Computed values

Q: What does DFT (r2SCAN) give for WGdO$_{4}$Cl (C2/m)?
A: The density is 5.83 g/cm^3, the decomposition energy ΔE$_{d}$ (compound minus competing phases) is -17 meV per atom and the E$_{coh}$ per atom is 6.33 eV per atom.

Q: What does DFT-PBE give for CsBCl4 (F-43m)?
A: The cell volume per atom is 36 A^3/atom.

Q: What does DFT (r2SCAN) give for Bi$_{2}$Au$_{3}$Rb$_{3}$ (R-3m)?
A: The cell volume per atom is 35 A^3/atom.

Task: estimate the r²SCAN+rVV10 result for NaSi$_{2}$O$_{5}$H (P2$_{1}$).
Answer: density 2.41 g/cm^3, decomposition energy ΔE$_{d}$ (compound minus competing phases) 22 meV per atom and E$_{coh}$ per atom 5.60 eV per atom